Crystal & Symmetry & Case & Theory & Calculated band gap [eV] \\
\hline
SnSc2N & R-3m & - & r2SCAN+D3(BJ) & 0.00 \\
YSeF & P4/nmm & (101) surface, 10.1 Å film & hybrid DFT (HSE06) & 2.61 \\
SbBO3 & P-1 & atomically thin sheet, 2 layers thick & rVV10 & 3.06 \\
Cu4AuPd5 & Amm2 & - & hybrid DFT (HSE06) & 0.00 \\
CdZn3S3Te & Cm & (010) surface, 7.9 Å film & DFT-PBEsol & 1.97 \\
V5S4 & I4/m & (101) surface, 11.8 Å film & DFT (r2SCAN) & 0.00 \\
HfPd5In4 & P4/mmm & (101) surface, 9.7 Å film & HSE12s & 0.00 \\
MgCdO2 & P1 & - & mBJ & 2.72 \\